{"formula": "orthorhombic CuGeSi3As3", "sg": "Pmn21, No. 31", "xc": "DFT (r2SCAN)", "net moment [μB per atom]": 0.00}
{"formula": "monoclinic LiSr3GaAs2S2", "sg": "P2/m, No. 10", "xc": "DFT (r2SCAN)", "density [g/cm³]": 4.09, "energy above competing phases [meV/atom]": 1, "cohesive energy [eV/atom]": 4.00}
{"formula": "monoclinic RbLa4InTe4 (113)", "sg": "P2/m, No. 10", "xc": "r2SCAN+rVV10", "work function [eV]": 3.24}
{"formula": "cubic NiP2", "case": "hydrogen interstitial", "xc": "DFT (r2SCAN)", "remark": "in a cell of 12 atoms, may include the filling of a band", "binding energy of one added H atom [eV]": -1.05}
{"formula": "Ni12Sb3As2", "sg": "P2/m", "case": "(10-1) surface", "xc": "RPBE", "adsorption energy of H by RPBE [eV]": -0.53}
{"formula": "monoclinic Al8CrW11O48", "sg": "P2, No. 3", "xc": "hybrid DFT (HSE06)", "calculated band gap [eV]": 4.22}
{"formula": "orthorhombic ThSiO", "sg": "Cmcm, No. 63", "xc": "DFT (r2SCAN)", "energy above competing phases [meV/atom]": 15, "states at Fermi level [per eV per atom]": 0.15}
{"formula": "trigonal RhPt2 (0001)", "sg": "P-3m1, No. 164", "xc": "r2SCAN+rVV10", "work function [eV]": 5.40}
{"formula": "La3CSb", "sg": "P4/mbm", "case": "(100) surface", "xc": "DFT (r2SCAN)", "work function [eV]": 2.19}
{"formula": "rhombohedral Pd3CuAs8", "sg": "R-3, No. 148", "case": "compare: mixture", "xc": "RPBE", "volume in RPBE [Å³ per atom]": 18.98, "formation energy in RPBE [eV per atom]": -0.131}
{"formula": "Cu2CdSiS4", "sg": "P21/m", "xc": "hybrid DFT (HSE06)", "calculated band gap [eV]": 2.20, "measured": "Cu2CdSiS4 (wurtz-stannite, Pmn21): band gap 2.45 eV (300 K, indirect)"}
{"formula": "rhombohedral TlAlO2", "sg": "R-3m, No. 166", "xc": "DFT (r2SCAN)", "energy of formation [eV per atom]": -2.10}
{"formula": "triclinic LaV15F48", "sg": "P-1, No. 2", "xc": "r2SCAN+U", "shear modulus [GPa]": 32, "Young's modulus [GPa]": 69}
{"formula": "orthorhombic AlSi2C2N", "sg": "Cmc21, No. 36", "xc": "r2SCAN+rVV10", "energy of formation [eV per atom]": -0.69}
{"formula": "rhombohedral Ti4Mo2CoAl", "sg": "R-3m, No. 166", "xc": "DFT (r2SCAN)", "energy of formation [eV per atom]": -0.29}
{"formula": "tetragonal Hg4Zn3BeSe8", "sg": "P-4, No. 81", "xc": "evGW0", "calculated band gap [eV]": 1.42}
{"formula": "hexagonal NaNb3N4", "sg": "P63/mmc, No. 194", "xc": "DFT (r2SCAN)", "net moment [μB per atom]": 0.00}
{"formula": "orthorhombic RbMo2O6", "sg": "Cmmm, No. 65", "xc": "DFT (r2SCAN)", "density [g/cm³]": 4.74, "energy above competing phases [meV/atom]": 32, "cohesive energy [eV/atom]": 5.39, "states at Fermi level [per eV per atom]": 0.14}
{"formula": "NaYP2S6", "sg": "P-1", "xc": "DFT (r2SCAN)", "density [g/cm³]": 2.68, "energy above competing phases [meV/atom]": -33, "cohesive energy [eV/atom]": 4.06}
{"formula": "trigonal AgTaTeO6", "sg": "P312, No. 149", "xc": "DFT (r2SCAN)", "shear modulus [GPa]": 24, "Young's modulus [GPa]": 66}
{"formula": "orthorhombic SrPdO3", "sg": "Pnma, No. 62", "xc": "the study of doping limits (r2SCAN, against HSE06's band edges)", "p-type doping limit above the valence-band top [eV]": 0.66, "n-type doping limit below the conduction-band bottom [eV]": -0.75}
{"formula": "orthorhombic GeOsSe", "sg": "Pmn21, No. 31", "xc": "DD-RSH-CAM with spin-orbit coupling", "calculated band gap [eV]": 0.64}
{"formula": "cubic SrMg4Te5", "sg": "P213, No. 198", "xc": "hybrid DFT (HSE06)", "calculated band gap [eV]": 3.09}
{"formula": "monoclinic Ca3Cd2O5", "sg": "C2/m, No. 12", "case": "hydrogen interstitial", "xc": "the study of a defect in DD-RSH-CAM (with r2SCAN+rVV10's lattice and size correction)", "interstitial hydrogen's donor level below the conduction-band bottom, by DD-RSH-CAM [eV]": 0.26, "defect's acceptor level by DD-RSH-CAM, above the valence-band top [eV]": 4.65, "defect's deepest level by DD-RSH-CAM, from the nearer band edge [eV]": 0.26, "formation energy of interstitial H⁺ at the valence-band top, from H2 gas, by DD-RSH-CAM [eV]": -2.29}